Computed values

compound; symmetry; functional; remark; energy of mixing ΔE_mix (reference states: LaAg₃Al₂ and LaPt₃Al₂, both in space group P6/mmm) [meV per atom]
orthorhombic LaAgPt₂Al₂; Cccm; r2SCAN-L; doubtful: the cell and its end members may not have kept one structure; 21.15